First-principles data

compound; space group; case; functional; remark; result
4H-SiC; P63mc; Cl on C's site next to vanadium (V, which isn't a vacancy) on Si's site, 4H polytype, charge 0, spin 1, on the quasi-cubic site of C and the quasi-cubic site of Si, about Cs symmetry, nucleus: C with 3 Si at 1.84 Å and 1 V at 1.98 Å, 1.98 Å from the atom with the most spin, mean of 3 alike; DD-PBE0 on HSE06 geometries; -; "¹³C isotropic hyperfine parameter a_iso -9.99 MHz; anisotropic ¹³C HFC A_aniso (A∥ = A_iso + 2A_aniso) 1.57 MHz; local spin population from Voronoi analysis 0.005 electrons"
C; Fd3̄m; substitutional ruthenium, charge -1, spin 1/2, about C3v symmetry, nucleus: C with 4 C at 1.50 to 1.56 Å and 1 Ru at 2.47 Å, 2.47 Å from the atom with the most spin, mean of 3 alike; r2SCAN on HSE06 geometries; in a test radical the isotropic part was over 25% off the all-electron value; "¹³C isotropic hyperfine parameter a_iso -8.42 MHz; anisotropic ¹³C HFC A_aniso (A∥ = A_iso + 2A_aniso) -0.81 MHz"